First-principles data

formula	space group	system	theory	remark	result
dissociation of rearranged MoHCl4⁺ into MoCl4 and H⁺ in the gas phase	-	-	ωB97M-V//ωB97X-D3(BJ)	not checked against measurements	0 K dissociation energy 6.62 eV
wurtzite AlN with Zn on 8.33% of the cation sites and Ti on 8.33% of the cation sites	-	stress-free, one quasi-random Al40Zn4Ti4N48 cell, uniform polarization reversal through the layered hexagonal structure	r²SCAN+rVV10	not checked against measurements	ferroelectric switching energy barrier 177.9 meV per formula unit; energy difference between the reversed and initial states at fixed dopant positions 3.8 meV per formula unit; spontaneous polarization Ps (half the switched charge along c) 130.5 μC cm⁻²
a-TiO2 (4.1 OH/nm²)	-	reaction C4H9S* + H2 → BuSH + H* at a full inhibitor layer of butanethiol (bound by BuSH + OH* → C4H9S* + H2O; 2.7 per nm²), A = 1.46 nm² per cell	r²SCAN+rVV10	one patch of a glass that a learned potential made	H–S separation at the saddle point for the bond that forms 1.46 Å; H–Ti separation at the saddle point for the bond that forms 1.79 Å; transition-state distance of the cleaved H-H bond 1.27 Å; dTS(S–Ti) of the bond cleaved in the reaction 2.71 Å; lower bound on ν_imag of the transition state 118 cm-1; zero-point vibrational energy (ZPVE) correction to the transition-state energy vs separated reactants 0.09 eV
cristobalite-like GeSe2	I-42d	substitutional Al on the Ge site	HSE06 hybrid DFT	a lower state may be missing; the host's gap may be too narrow; not checked against measurements	trap level Et − Ev (1+/1−) 0.31 eV; trap depth Ec − Et (1+/1−) 2.17 eV
ZnF* → Zn* + F* on Rh(111)	-	-	rev-vdW-DF2	this method missed its lab check	Ea from the adsorbed reactant 0.68 eV
α-quartz SiO2	-	interstitial O neighboring interstitial O, defect charge +1, electron spin 1/2, point symmetry ~C2	DD-PBE0 on HSE06 geometries	-	net spin magnetization summed over all O sites 1.00 electrons; net spin magnetization summed over all Si sites 0.00 electrons
gaseous Zn(acac)2	-	name: bis(acetylacetonato)zinc	PBE0-D3(BJ)//ωB97X-D3(BJ)	not checked against measurements	vertical ionization energy 8.06 eV; ionization energy (adiabatic) 7.90 eV; AEA 0.12 eV; anion VDE 0.48 eV
gas-phase dissociation Ge(allyl)Cl3 → Ge(allyl)Cl2 + Cl	-	-	PBE0-D3(BJ)//ωB97X-D3(BJ)	not checked against measurements	0 K bond dissociation energy 3.89 eV
the aqueous cleavage of the Ga-O bond of Ga(OH)2(H2O)-OGa(OH)2(H2O) (a cluster model of Ga2O3) by HF2⁻ with NH4⁺	-	3 further explicit waters, etchant at 1 mol/L, its parts already together, a path on which the metal first binds the new group	PBE0-D3(BJ)/SMD//B3LYP-D4	this method missed its lab check; includes the metal's uptake of water; the metal may hold too few waters; forms with a further bridge, which can be much lower, were left out	Gibbs free energy of the reactant complex relative to the separated reactants at 25 °C -20.4 kJ mol⁻¹; Gibbs free energy of the first transition state (Ga-F bond formation) relative to the separated reactants at 25 °C 10.4 kJ mol⁻¹; Gibbs free energy of the first intermediate (bond intact, new non-water ligand on the metal) relative to the separated reactants at 25 °C -22.1 kJ mol⁻¹; free energy of the second transition state (formation of the Ga–F bond) relative to the isolated reactants at 25 °C -2.3 kJ mol⁻¹; relative free energy of the bond-intact second intermediate bearing a new non-aqua ligand on the metal (25 °C, sum of isolated reactants set to zero) -41.0 kJ mol⁻¹; G_rel of the 3rd TS (Ga-O bond-breaking step, T = 25 °C, zero at isolated reactants) -14.8 kJ mol⁻¹
ligand-exchange pathway from GaF3 + BH3 to GaHF2 + BH2F in the gas phase	-	-	r²SCAN-D4//ωB97X-D3(BJ)	not checked against measurements	TS enthalpy at 298 K relative to separated reactants (singlet pathway, step 2 of 2) -107.5 kJ mol⁻¹
β-Si3N4(0001) with mixed OH/NH termination (6.0 and 6.0 groups per nm², respectively)	-	reaction Ru(tmm)(CO)3 → Ru(tmm)(CO)2* + CO (Ru(tmm)(CO)3 = tricarbonyl(trimethylenemethane)ruthenium), 1.50 nm² supercell, gas pressure 10 Pa	transition-state theory on HSE06-D3(BJ)//r²SCAN+rVV10	r2SCAN+rVV10 missed its lab check on sticking probabilities; the slab has a lower form; with estimated vibrations	Arrhenius activation energy of the reaction from the adsorbed state at 250 °C 1.75 eV; log10 of the surface reaction rate constant relative to the adsorbed state, k in s⁻¹, T = 250 °C -3.6; common logarithm of the rate coefficient for the reverse process (per second) at 250 °C 7.1; log10 of the reaction probability at 250 °C -15.8
6.25 cat.% Al + 6.25 cat.% Sc co-doped tetragonal ZrO2 (P42/nmc) with compensating O vacancies on 3.12% of O sites	-	zero external stress, random alloy modelled by one Zr28Al2Sc2O62 SQS	HSE06 hybrid DFT	not checked against measurements; the tetragonal cell is distorted, and is tetragonal only on average	theoretical band gap (counting any defect levels) 5.5 eV
the reaction Ir(EtCp)(cod)* → Ir(cod)* + (EtCp)* on Ir(111) precovered with 1.2 (EtCp) per nm²	-	1.61 nm² cell, cod: 1,5-cyclooctadiene	RPBE//rev-vdW-DF2	the barrier may be too high, as the path starts above the reactants' lowest state; the saddle is mainly another motion than the bond's breaking; it binds differently on the clean surface; the clean surface's value is doubtful	difference in gas-referenced transition-state energy between the covered and clean surfaces (covered − clean) 0.77 eV
gas-phase reaction e + Te(CF3)Cl → Te(CF3) + Cl⁺ + 2e	-	-	B2GP-PLYP-D3(BJ)//ωB97X-D3(BJ)	not checked against measurements	thermochemical reaction threshold ΔE(0 K) 15.37 eV
SiHCl3/Co(0001), clean surface	-	coverage 1.19 per nm², reacted: split into SiCl2 (on Co), H (on Co) and Cl (on Co), 1 Si-H and 1 Si-Cl bonds opened	r²SCAN+rVV10	this method missed its lab check; other products may be lower	reactive adsorption energy relative to the gas-phase molecule (negative = exothermic) -2.53 eV
H⁻ production by DEA to gas-phase HOBr with BrO as the neutral fragment	-	-	ωB97M-V//ωB97X-D3(BJ)	not checked against measurements	thermochemical reaction threshold ΔE(0 K) 3.34 eV
cubic CoAl	Pm-3m	free-standing [110] nanowire (d = 1.31 nm), 48 atoms per unit cell, composition Al24Co24, T = 300 K, transport along the wire axis	r²SCAN on rescaled PBEsol geometries	not checked against measurements; the k-mesh may miscount a channel	ballistic-limit conductance (chemical potential shift Δμ = -0.2 eV) 8.52 G₀; ballistic-limit conductance (chemical potential shift Δμ = -0.1 eV) 7.65 G₀; ballistic-limit conductance (chemical potential shift Δμ = +0.1 eV) 7.92 G₀; ballistic-limit conductance (chemical potential shift Δμ = +0.2 eV) 6.50 G₀
gas-phase reaction Al(C2H5)2F → Al(C2H5)2 + F	-	-	r²SCAN+rVV10//PBE0-D3(BJ)	not checked against measurements	ΔrH(298 K) 660.6 kJ mol⁻¹
interstitial H near the interface of pseudomorphic Si0.5Ge0.5 on Si(001)	-	1.4 Å into the Si from interface 1, bonded to 2 Si at charge +1, bonded to 1 Si at charge -1	HISS	one site in one model; the same calculation in HSE06 missed its lab check	effective correlation energy U for defect charge q = 0 -0.47 eV
reaction SiCl2Br2(g) + e⁻ → SiClBr2⁻(g) + Cl(g)	-	-	PBE0-D3(BJ)//ωB97X-D3(BJ)	not checked against measurements	thermochemical reaction threshold ΔE(0 K) 1.50 eV
the aqueous equilibrium [Cu(H2O)6]²⁺ + CHO2⁻ ⇌ [Cu(CHO2)(H2O)5]⁺ + H2O	-	ligand, in any protonation state: formate	PBE0-D3(BJ)/SMD//B3LYP-D4 with no outer waters	the same calculation in ωB97M-V/SMD missed its lab check; the method's mean absolute error on like measurements is 8.8 log units	binding constant expressed as log10 K at 25 °C 9.1
aqueous equilibrium [NbO(OH)4(H2O)]⁻ + H3PO4 ⇌ [NbO(HPO4)(OH)2(H2O)]⁻ + 2 H2O	-	ligand, in any protonation state: phosphate	ωB97M-V/SMD//B3LYP-D4 with no outer waters	not checked against measurements, and ωB97M-V/SMD's mean absolute error on binding constants is 8.1 log units	log10 equilibrium constant (25 °C) 14.2; ΔrG⦵(25 °C) -80.8 kJ mol⁻¹
gas-phase reaction Fe(iPr-amd)3 + H2O → Fe(OH)(iPr-amd)2 + HiPr-amd	-	iPr-amd: N,N'-diisopropylacetamidinato	r²SCAN-D4//PBE0-D3(BJ)	not checked against measurements; a ground state's spin is unsure; the barrier from the reactants' complex may be much higher	enthalpy of activation, ΔH‡, at T = 298 K for a single step, with separated reactants as the zero of enthalpy 8.8 kJ mol⁻¹
Y-substituted CaTiO3 perovskite (2 Y replacing Ti, 1 O vacancy, 8-f.u. cell)	-	lowest-energy configuration found, zero stress, space group P1, pseudocubic axes with a ≤ b ≤ c	PBEsol on r²SCAN+rVV10 geometries	not checked against measurements	mean Ca Born charge Z* parallel to a 2.45 e; mean Born charge of calcium in the b direction 2.45 e; average c-axis Born charge of calcium 2.51 e; mean Y Born charge Z* parallel to a 4.31 e; mean Born charge of yttrium in the b direction 4.39 e; average c-axis Born charge of yttrium 4.63 e
transformation of H2O plus Si(OH)(CH2SiH3)3 into SiH3(CH3) plus Si(OH)2(CH2SiH3)2 under aqueous conditions	-	1 molar in pure water, molecules treated as undissociated, explicit solvent omitted	ωB97M-V/C-PCM//B3LYP-D4	checked against only a few measurements	ΔG_rxn at 25 °C -104.8 kJ mol⁻¹
the gas-phase reaction V(NtBu)(OH)3 → V(NtBu)(OH)2 + OH	-	-	ωB97M(2)//PBE0-D3(BJ)	not checked against measurements	bond strength as the dissociation enthalpy at T = 298 K 420.6 kJ mol⁻¹
ZB InP	-	substitutional Ga on the P site, N↑ − N↓ equivalent to 2 μB at q = +2 and 3 μB at q = +1	r2SCAN meta-GGA	one charge is never the lowest (negative U); the same atoms are lower as another defect; the spin is unsure; one charge would lose its carrier to a band; such energies were too low in their lab check	vertical emission energy for radiative electron capture at charge state +2 1.03 eV
defect-pyrochlore PbSnO3	-	stress-free, space group Ima2	r²SCAN+rVV10	not checked against measurements; the defect-pyrochlore cell's phonons weren't tested	shortest cell length 10.643 Å; second-largest lattice parameter 10.643 Å; longest lattice parameter 11.050 Å; Vf.u. 78.23 Å^3; maximum displacement from an ideal lattice site 2.07 Å
Pca2₁ HfO2 with 18.8% Y on cation sites, compensated by vacancies on 4.69% of O sites	-	stress-free, one Hf26Y6O61 SQS, monodomain, 1 = long axis, 3 = polarization direction with fluorite as the nonpolar reference	r2SCAN meta-GGA	not checked against measurements; the polar phase is strongly distorted	e33 -0.11 C/m²; e31 0.18 C/m²; e32 -0.17 C/m²; e15 0.22 C/m²; e24 0.64 C/m²
gaseous Si(CH2tBu)F3	-	name: trifluoro(neopentyl)silane	PBE0-D3(BJ)//ωB97X-D3(BJ)	not checked against measurements; the ion is at best metastable	anion VDE 1.75 eV
solid Sn3(Me)6S3	-	P21/c molecular crystal with 8 formula units in the primitive unit cell	rev-vdW-DF2	-	mass per unit volume 2.291 g/cm³; length of the unique-axis lattice vector 12.789 Å
isolated Ar⁰–Ni⁰ atom pair	-	zero of energy at infinitely separated atoms, lowest electronic state obtained	scalar-relativistic CCSD(T)	not checked against measurements	interaction energy at a separation of 1.1 Å 40.64 eV; interaction energy at a separation of 1.2 Å 26.04 eV; interaction energy at a separation of 1.3 Å 16.46 eV; interaction energy at a separation of 1.4 Å 10.25 eV; interaction energy at a separation of 1.5 Å 6.322 eV; interaction energy at a separation of 1.6 Å 3.939 eV